First-principles data

1. CuPt-ordered AsGa$_{2}$Sb (space group R3m, #160): r2SCAN (remark: doubtful) density of states within about 0.2 eV of the Fermi level 0.011 states/eV per atom
2. rhombohedral CK$_{4}$SeZn (space group R3m, #160), (11-20) slab, d$_{slab}$ = 13.8 Å: PBE (remark: doubtful) density of states within about 0.2 eV of the Fermi level 0.221 states/eV per atom
3. monoclinic Ni$_{3}$Pt (space group C2/m, #12), (110) slab, d$_{slab}$ = 8.8 Å: LDA density of states within about 0.2 eV of the Fermi level 1.716 states/eV per atom, spin polarisation near the Fermi level -71.61 %, largest spin moment on one atom 0.795 μB
4. BCTi$_{2}$, (100) thin film, about 9 Å thick, orientation given in the ordered crystal's axes, with zirconium in place of the outermost titanium: PBEsol density of states within about 0.2 eV of the Fermi level 0.379 states/eV per atom
5. hexagonal NbP (space group P-6m2, #187), (11-20) slab, d$_{slab}$ = 11.6 Å: PBE density of states within about 0.2 eV of the Fermi level 0.539 states/eV per atom
6. delta′-NTi$_{2}$ (space group I4$_{1}$/amd, #141), (001) slab, d$_{slab}$ = 11.0 Å: PBEsol density of states within about 0.2 eV of the Fermi level 0.606 states/eV per atom
7. tetragonal GeSbZr (space group P4/nmm, #129), (100) slab, d$_{slab}$ = 3.8 Å: PBE (remark: doubtful) density of states within about 0.2 eV of the Fermi level 0.738 states/eV per atom
8. C54 TiGe2 (space group Fddd): LDA density of states within about 0.2 eV of the Fermi level 0.376 states/eV per atom
9. tetragonal Fe$_{2}$SSe (space group P4mm, #99), two-dimensional structure, 2 monolayers: LDA (remark: doubtful) density of states within about 0.2 eV of the Fermi level 0.629 states/eV per atom
10. NiCu2, (111) film, about 13 Å thick, with V for the outermost Cu: RPBE density of states within about 0.2 eV of the Fermi level 0.720 states/eV per atom, spin polarisation near the Fermi level 44.44 %, largest spin moment on one atom 2.178 μB
11. hcp Ru (space group P63/mmc), (0001) surface, 8.6 Å film: LDA density of states within about 0.2 eV of the Fermi level 1.171 states/eV per atom
12. NbMo2 (space group P-3m1), (10-10) surface, 7.7 Å film: r2SCAN density of states within about 0.2 eV of the Fermi level 0.776 states/eV per atom